| compound | space group | functional | formation energy per atom [eV per atom] |
|---|---|---|---|
| BaZnNpO5 | C2/c, no. 15 | r²SCAN | -2.80 |